Calculated properties

DFT (LDA) run on Zn₂MgC₃N₆ (C2/m) (remark: doubtful: it includes the strain energy of another functional's geometry) finished: energy of mixing from MgCN2 and ZnCN2 in the R-3m structure = 1.365 meV/atom